[PW91] HfZrSe4 in P-4m2: formation energy from the elements = -1.1 eV atom⁻¹